Pd5Ni [P4/mmm], (110) surface, 3.8 Å film
functional: DFT-PBEsol
surface energy per unit area: 1.98 J/m2